[r2SCAN+rVV10] hydroxylated monoclinic HfO2(-111), with 2.3 terminal OH and 2.3 bridging OH per nm², surface O atom (bonded to Hf, and to V of the adsorbate; 0.1 Å above the adsorbate-free surface's top heavy atom) beside the adsorbed product of the step O-H* + VOCl3 → O-VOCl2* + HCl, coverage 0.76 per nm² (remark: the product may have lower forms): bond length O-Hf = 2.14 Å, bond length O-V (to the adsorbate) = 1.68 Å